DFT results

| Compound | System | Functional | Remark | E_mix (reference: WMo₂S₆ and WRe₂S₆ sheets of the same type) [meV per atom] |
|---|---|---|---|---|
| WReMoS₆ | nanosheet | SevenNet-0 (machine-learned potential) | doubtful: the cell and its end members may not have kept one structure | 6.971 |